1. orthorhombic ordered Ga0.75Al0.25P0.75As0.25 in Pmm2, No. 25, point defect Se_P (site 3 of 6), on 1 of 12 sublattice sites: PBEsol substitution energy 0.72 eV
2. tetragonal Ag2TlAlS4 (silver thallium aluminum sulfide) in I-4, No. 82, point defect In_Al, on 1 of 4 sublattice sites: MS-PBEl (remark: doubtful: it includes the strain energy of another functional's geometry) substitution energy 1.54 eV
3. alpha-Bi2Se3, point defect S_Se (6-fold site), on 1 of 21 sublattice sites: LDA (remark: doubtful: it includes the strain energy of another functional's geometry) substitution energy -0.23 eV
4. chalcopyrite CuBSe2, point defect Fe_Cu, on 1 of 8 sublattice sites: MACE-MPA-0+D3(BJ) (machine-learned potential) substitution energy 0.66 eV
5. trigonal Fe2Si (iron silicide) in P-3m1, No. 164, point defect Ti_Fe (next to 2 Fe and 6 Si), on 1 of 24 sublattice sites: PBEsol substitution energy 0.35 eV
6. tetragonal intermetallic Ag2ZnIn in I4/mmm, No. 139, point defect Cd_Ag, on 1 of 16 sublattice sites: PET-OMat-S (machine-learned potential) substitution energy 0.19 eV
7. trigonal intermetallic Hf3Zr3FeBi2 in P31m, No. 157, point defect Sc_Zr, on 1 of 9 sublattice sites: r2SCAN-L (remark: doubtful: it includes the strain energy of another functional's geometry) substitution energy -0.32 eV
8. Zr2AuGe2 in P4/mbm, Ti substituting for Zr, 1 in 12: PBEsol substitution energy 0.64 eV